Q: What does DFT (PBEsol) give for KLaO₂ (space group P6₃/mmc, #194) (remark: doubtful)?
A: The effective mass of electrons is 0.99 m_e.

Task: estimate the DFT (PBEsol) result for AgSnP (space group R3m, #160).
Answer: effective mass of electrons 0.20 m_e

Q: What does DFT (r2SCAN) give for Be₂CuAlTe₄ (space group I-42m, #121)?
A: The effective mass of electrons is 0.40 m_e.

Task: estimate the rVV10 result for HfPt₂Se₆ (space group R-3, #148).
Answer: effective mass of electrons 0.39 m_e

Task: estimate the DFT (r2SCAN) result for RbIrSe2 (space group R-3m).
Answer: effective mass of electrons 0.32 m_e

Q: What does hybrid DFT (HSE06) give for Mg4ZnSe5 (space group I-4m2)?
A: The effective mass of electrons is 0.19 m_e.

Task: estimate the DFT (PBEsol) result for NbOI₂ (niobium oxydiiodide) (space group C2/m, #12).
Answer: effective mass of electrons 0.45 m_e

Q: What does DFT (PBEsol) give for K4CdP2 (space group R-3m) (on the lattice of K4CdAs2)?
A: The effective mass of electrons is 0.25 m_e.

Task: estimate the r2SCAN+D4 result for ordered Sr₀.₅Ca₀.₅Se₂ (space group P2/c, #13).
Answer: effective mass of electrons 0.52 m_e

Task: estimate the BLYP result for Ga₂AlPAs₂ (space group Cm, #8).
Answer: effective mass of electrons 0.05 m_e

Task: estimate the vdW-DF3-opt2 result for Cs₂H₂FI₃ (space group Fmm2, #42).
Answer: effective mass of electrons 0.37 m_e

Q: What does r2SCAN+D4 give for GaAl3Sb3As (space group Pmm2) (remark: doubtful)?
A: The effective mass of electrons is 0.17 m_e.